Formula, Case, Method, Remark, "Solute binding energy at the most stable site relative to a substitutional site in bulk NiAl, negative if bound [eV]"
substitutional Co on the Ni sublattice at the Σ7 (321)/[-111] STGB in CsCl-type NiAl, 0.92 nm² per solute atom, r2SCAN meta-GGA, not checked against measurements, -0.05